Simulation summary

At the DFT-PBE level, RuIr3O8 (space group R-3) shows a formation energy of -0.76 eV/atom.